DFT results

We ran SevenNet-0 (machine-learned potential) on AuAg2In (P3m1) and found that its volume per atom is 20 A^3/atom.
We ran DFT-LDA on Al3NAs2 (I-4m2) and found that its volume per atom is 17 A^3/atom.